Computed values

[PBEsol] strontium lutetium sulfide SrLu2S4 (Fd-3m): G_Hill = 9.41 GPa, VRH-averaged elastic modulus E = 26.85 GPa, elastic stiffness constant C11 = 64.12 GPa, elastic stiffness constant C12 = 60.00 GPa, elastic stiffness constant C44 = 22.44 GPa
[r2SCAN] intermetallic WNi4 (I4/m): density of states within about 0.2 eV of the Fermi energy = 0.873 states/eV per atom